First-principles data

cubic Cs₂GeCl₆ (caesium hexachlorogermanate) (space group Fm3̄m, #225), (111) facet, 5.7 Å thick by LDA => E_surf 0.13 J m⁻²
monoclinic V₂MoO₈ (space group Cm, #8), two-dimensional structure, 1L by LDA => conduction-band effective mass 0.92 m₀
tetragonal K₂HgO₂(100) (space group I4/mmm, #139), 7.8 Å thick by LDA => E_vac − E_CBM 1.73 eV
SnSe2 (space group Fd-3m), (001) surface, 8.3 Å film by r²SCAN (remark: doubtful: it includes the strain energy of another functional's geometry) => E_surf 0.30 J m⁻²
TiMoN (space group I41md), (110) surface, 7.4 Å film by SCAN => D(E) averaged from about 0.2 eV below to about 0.2 eV above E_F 0.745 states/eV per atom
tetragonal ordered Al₀.₅In₀.₅Sb (space group P4/mmm, #123) by r2SCAN+D4 (remark: doubtful) => D(E) averaged from about 0.4 eV below to about 0.4 eV above E_F 0.496 states/eV per atom
hexagonal Mo₃InTe₃(0001) (space group P6₃/m, #176), 4.6 Å thick by HSEsol (remark: doubtful: the step to a band edge, which was taken from another method's bands, may not hold here) => theoretical electronic band gap 0.00 eV [measured: bulk Mo3InTe3 (P63/m): band gap = 0 eV (a metal, no gap)]
NiSi (nickel monosilicide), (001) thin film, with a thickness of about 14 Å by r²SCAN => D(E) averaged from about 0.2 eV below to about 0.2 eV above E_F 0.385 states/eV per atom
InGaTe2 (space group Pm), sheet, 1 layer by PBE+D3 => theoretical smallest direct gap 1.564 eV
trigonal Cd₂MnS₃ (space group P3m1, #156), point defect Se(S) (next to 3 Cd and 1 Mn), substitution level 1/12 by PBEsol (remark: not the ground state) => total spin magnetic moment of the cell 20 μ_B, max. atomic spin moment m_s 4.623 μ_B
hexagonal Li₂SO (space group P6₃mc, #186) by r²SCAN (remark: doubtful: it includes the strain energy of another functional's geometry) => mixing enthalpy with respect to P63/mmc LiO and P63/mmc LiS 87.45 meV atom⁻¹
orthorhombic ordered Mg₀.₇₅Zn₀.₂₅O (space group Cmmm, #65), point defect V(Mg)⁰ (site 1 of 2), 32-atom supercell by WC => total spin magnetic moment of the cell 2 μ_B, max. atomic spin moment m_s 0.184 μ_B
monoclinic Bi₄Sb₄TeSe₁₁ (space group Pm, #6) by HSE06 => theoretical electronic band gap 0.30 eV
tetragonal LaCuOS (lanthanum copper oxysulfide) (space group P4/nmm, #129), (100) facet, 5.9 Å thick by PBEsol => E_surf 0.92 J m⁻²
orthorhombic Pt₃Ge₂(100) (space group Cmcm, #63), 5.3 Å thick by PBE => D(E) averaged from about 0.2 eV below to about 0.2 eV above E_F 0.519 states/eV per atom
AuGa2, (111) film, about 14 Å thick by PBE (remark: doubtful) => D(E) averaged from about 0.2 eV below to about 0.2 eV above E_F 0.348 states/eV per atom
Cs4TiGeCl12 (space group R-3m), neutral Cl vacancy (next to 1 Ti), 36-atom cell, from the pure elements by PBE => formation enthalpy 2.08 eV
WMo7N8 (space group Pmm2), neutral Mo vacancy (site 1 of 5), 32-atom cell by PBEsol => D(E) averaged from about 0.4 eV below to about 0.4 eV above E_F 0.369 states/eV per atom
tetragonal TaWMo (space group I4mm, #107), point defect Mo(W)⁰, 27-atom supercell, elemental reference states by r²SCAN => formation enthalpy -0.08 eV
CdZn3S2Se2 (space group P3m1), (11-20) surface, 8.0 Å film by revPBE => ionisation energy 5.82 eV
hexagonal Y₄SbAsS₃ (space group P6̄m2, #187) by r²SCAN (remark: doubtful: differences from other cells or methods may come from unequal k-meshes, smearings or other settings) => bulk modulus 67 GPa
zinc-blende aluminium arsenide(110) (space group F4̄3m, #216), 14.1 Å thick by PBEsol => E_surf 0.82 J m⁻²
SrMg2N2 (space group P-3m1) by HSE06 => theoretical widest gap in the density of states around E_F 2.760 eV, theoretical electronic gap between occupied and empty levels 2.760 eV
tetragonal SbVO₄ (space group I4̄m2, #119) by HSEsol (remark: not the ground state) => max. atomic spin moment m_s 1.517 μ_B